DFT results

| Crystal | Space group | System | Functional | Result |
|---|---|---|---|---|
| Y₂NiP | Amm2 | - | mBEEF | DOS near EF (about ±0.2 eV) 0.674 states/eV per atom; average vF 2.707 10⁵ m/s |
| WNi₆Zn | P4/mmm | (001) in-plane biaxial strain of +2% | DFT (PBEsol) | frequency of the lowest Γ-point optical mode (negative values denote imaginary frequencies) 137.2 cm-1 |
| Hf₃Ni₂IrCu₃Al₃ | Imm2 | - | DFT (PBEsol) | incompressibility 169 GPa |
| SiSn | P6̄m2 | - | hybrid DFT (HSE06) | calculated band gap 0.7 eV |
| TiB | Cmcm | - | DFT (PBEsol) | DOS near EF (about ±0.2 eV) 0.532 states/eV per atom; average vF 3.741 10⁵ m/s; ħω_p (directional average) 4.614 eV; mean ρ0 × λ over crystal directions 9.707 10⁻¹⁶ Ω m² |
| LiMgAlO₃ | Imm2 | - | hybrid DFT (HSE06) | calculated minimum direct energy gap 7.091 eV |
| In2GaAs3 | P3m1 | on the lattice of In2GaP3 | hybrid DFT (HSE06) | calculated minimum direct energy gap 0.917 eV |
| SrZrO3 | Pnma | +2% biaxial strain in the (001) plane, other dimensions held | evGW0@r2SCAN | calculated minimum direct energy gap 5.508 eV |
| AgCuIn2Te4 | I-42m | +2% biaxial strain in the (001) plane | N12 | frequency of the lowest Γ-point optical mode (negative values denote imaginary frequencies) 39.54 cm-1 |
| Nb₂MnRu | Fm3̄m | - | WC | average vF 2.985 10⁵ m/s |
| Hf2TiS5Se | Cm | - | hybrid DFT (HSE06) | calculated minimum direct energy gap 1.240 eV |
| Ba3Be2As4 | C2/m | - | DFT (PBEsol) | calculated band gap 0.0 eV |